r2SCAN, corrected for spin-orbit coupling predicts that hexagonal Re2C (space group P6_3/mmc, #194) has a formation energy per atom of -0.05 eV/atom.

r2SCAN+rVV10 gives LiNb3O8 (space group P21/c) a cohesive energy E_coh of 6.63 eV/atom.